hybrid DFT (HSE06) predicts that W₃Pt (Pm3̄n, cubic) (at the lattice parameters of V₃Pt) has a Hill-averaged shear modulus G_H of 169.4 GPa, an E_Hill of 462.9 GPa, a second-order elastic constant C11 of 1051 GPa, a second-order elastic constant C12 of 341.8 GPa, a second-order elastic constant C44 of 98.07 GPa and a ν_H of 0.367.